Simulation summary

[HSE06] tetragonal AsCu₃Pd₄ (I4/mmm): theoretical band gap E_g = 0.00 eV
[r²SCAN+rVV10] cubic PoTb (Fm3̄m): D(E_F) = 0.63 per eV per atom